DFT results

Crystal  Symmetry  Case  Functional  Remark  Average Fermi velocity [10⁵ m/s]
Al3 Sc1  Pm-3m, no. 221  on the lattice of RhAl3  PBEsol  doubtful  8.616
D03 LaMg3  -  -  PBEsol  doubtful  5.339
Ag1 Cu1 Sn2  Pmm2, no. 25  on the lattice of AgCuAl2  PBE  doubtful  10.47
AuCu3-type YIn3  Pm-3m, no. 221  -4.5% biaxial strain in the (001) plane, other dimensions held  WC  doubtful  6.697